Crystal	Space group	System	Theory	Remark	Energy of formation [eV per atom]
Ti₂FeCo	P4/mmm, #123	-	DFT-PBE	-	-0.41
In₄AlP₅	R3m, #160	-	DFT-PBE	-	-0.30
TiZrNTe2	R3m	-	PBE+D3(BJ)	-	-1.10
TaTi₂NbO₈	Pmmm, #47	-	LAK	doubtful: it includes the strain energy of another functional's geometry	-3.13
Zr3C2N	Immm	-	DFT-PBE	-	-1.25
MgCaO₂	R3̄m, #166	-	DFT-PBE	doubtful: it includes the strain energy of another functional's geometry	-2.84
NbSn₂S₄Se₂	Cm, #8	sheet, 1-layer slab	DFT-r2SCAN	doubtful: it includes the strain energy of another functional's geometry	-0.62
CoCu₂Au₃In₆	P2/m, #10	-	DFT-r2SCAN	doubtful: it includes the strain energy of another functional's geometry	-0.07